Computed values

r2SCAN+rVV10//rev-vdW-DF2 gives the reaction Ru(tmm)(CO)3* → Ru(CH2C(CH)CH2)(CO)3* + H* on Ru(10-15) precovered with 8.9 CO per nm² (1.69 nm² cell, tmm: trimethylenemethane) (remark: the same calculation in rev-vdW-DF2 missed its lab check on clean surfaces' barriers; an adsorbed state may be short-lived) a forward barrier E_a,fwd, referenced to the adsorbed reactant of 1.11 eV.

rev-vdW-DF2 gives the bond scission of adsorbed C₂H₅ that gives C₂H₄* and H* on iridium (100) (remark: this method missed its lab check) a forward barrier E_a,fwd, referenced to the adsorbed reactant of 0.25 eV.

RPBE//rev-vdW-DF2 predicts that the reaction Mo(CH2CHCH2)Cp(CO)2* → Mo(CH2CHCH2)Cp(CO)* + CO* on Mo(321) precovered with 6.6 CO per nm² (1.67 nm² cell) (remark: an adsorbate's ring lies on the surface, and has nearly left its metal; the saddle has no imaginary mode on a rigid slab; the saddle is mainly another motion than the bond's breaking) has a forward barrier E_a,fwd, referenced to the adsorbed reactant of 0.13 eV.